Ga5AlN6 (Pm), neutral Ga vacancy (site 1 of 5), 24-atom cell, from the pure elements / HSE / defect formation enthalpy ΔH_f 7.47 eV
Al6 Cu1 Pt3 (P3m1, no. 156) / r²SCAN / ΔE_f -0.88 eV per atom
HgAlGaSe2 (C2/m) / AM05 (remark: doubtful) / m_e* 0.28 mₑ
Al1 As1 B2 P1 Sb1 (Cm, no. 8) / r²SCAN / hole effective mass m_h* harmonically averaged over directions 0.270 mₑ / polycrystalline shear modulus in the Voigt-Reuss-Hill approximation 75.97 GPa / Hill Young's modulus E_H 182.5 GPa / ΔE_mix vs. P3m1 AlB2P2Sb and P3m1 AlB2As2Sb 0.844 meV atom⁻¹ / Hill-averaged Poisson ratio 0.201 / calculated Vickers hardness (empirical relation) 11.47 GPa
Bi2 Cs1 F7 (Cmmm, no. 65), (100) face, 14.5 Å thick / r²SCAN / CBM depth below vacuum 2.78 eV
CoPdNi2 (P-6m2) / HSE (remark: doubtful: it includes the strain energy of another functional's geometry) / ΔE_f 0.03 eV per atom
Al1 Bi2 Fe1 O6 (R-3, no. 148), neutral vacant Bi site (Va_Bi), 40 atoms per supercell, pure elements as reference / r²SCAN (remark: not the ground state; doubtful) / defect formation enthalpy ΔH_f 4.63 eV
B2 Fe1 Nb2 (P4/mbm, no. 127), Pt on the Fe site (Pt_Fe), 1/6 substitution / HSE (remark: doubtful) / energy of substitution -0.18 eV
Zr6IrSb2 (P31m), neutral Zr-on-Sb antisite, 27-atom cell, from the pure elements / PET-OMat-S (machine-learned potential) / defect formation enthalpy ΔH_f 2.59 eV
Al1 Mn1 Si1 (I4mm, no. 107), (110) face, 6.4 Å thick / optPBE-vdW / E_surf 1.80 J m⁻²
Hf1 Sc5 Zn6 (Cmmm, no. 65), (010) face, 7.0 Å thick / r²SCAN / WF 3.94 eV
Ga1 Ni2 Ti2 (P4/mbm, no. 127) / MACE-MPA-0 (machine-learned potential) / ΔE_f -0.48 eV per atom
Ca2PtAu (Fm-3m), Y substituting for Ca, 1 in 16 / GGA-PBEsol / energy of substitution -0.51 eV
I6 Mg2 Mn1, 2D sheet / HSE / VBM depth below vacuum 6.89 eV
Co7 Fe1 Ni4 (Cm, no. 8), Mn on the Ni site (Mn_Ni) (next to 3 Co, 2 Fe and 7 Ni), 1/12 substitution / PET-OMat-S (machine-learned potential) / energy of substitution 0.13 eV
alpha-PbO2-type SnO2, Au on the Sn site (Au_Sn), 25% Au-doped / WC (remark: doubtful: the moment doesn't fit the electron count, so bands are partly filled on this k-mesh) / net μ_spin per cell 0.718 μB / largest local spin magnetic moment μ_spin 0.273 μB